Simulation summary

Compound & Symmetry & Method & Enthalpy of mixing ΔH_mix from the R-3m end members PdCoO₂ and PtCoO₂ [meV atom⁻¹] \\
\hline
PdPt2Co3O6 & C2/m & PET-OMat-S (machine-learned potential) & 1.355 \\